Crystal  Symmetry  Case  Functional  Remark  Result
Cs<sub>3</sub>InF<sub>6</sub>  I4/mmm  -  vdW-DF-cx  doubtful: it includes the strain energy of another functional's geometry  ΔH<sub>f</sub> -2.96 eV per atom
cesium sodium scandium chloride double perovskite  -  biaxially strained by +1% in the (001) plane  PET-MAD-S 1.6 (machine-learned potential)  -  cell volume per atom 29.3 A^3/atom
copper niobate  P4<sub>2</sub>/mnm  -  r2SCAN  -  largest local magnetic moment (spin contribution) 0.701 μ_B
CoAgAl2  Fm-3m  at 10 GPa  PBEsol  -  DOS within ~0.2 eV of E<sub>F</sub> 0.530 states/eV per atom; mean Fermi velocity ⟨v<sub>F</sub>⟩ 5.565 10⁵ m/s
Ir<sub>2</sub>Ta  Pnma  -  PBEsol  without LO-TO splitting  maximum zone-center phonon frequency (no LO-TO splitting) 189 cm-1
C<sub>10</sub>H<sub>14</sub>O<sub>4</sub>Pt  P-1  biaxially strained by -1.6% in the (001) plane  HSE06+D3  -  computed energy gap 3.55 eV
tungsten thiotetrabromide  P-1  at a pressure of 1 GPa  HSE06+D3  -  computed lowest direct band-gap energy E<sub>dir</sub> 2.268 eV
ordered Hg<sub>0.2</sub>Cd<sub>0.8</sub>Te  R3m  -  r2SCAN+rVV10  doubtful: it includes the strain energy of another functional's geometry  ΔH<sub>f</sub> -0.44 eV per atom